Simulation summary

Task: estimate the MACE-MPA-0 (machine-learned potential) result for CsGeSb in P3m1, no. 156.
Answer: volume 35.9 Å^3/atom

Task: estimate the DFT (PBEsol) result for W3Zn2CdMg6 in Fmmm.
Answer: volume 17.0 Å^3/atom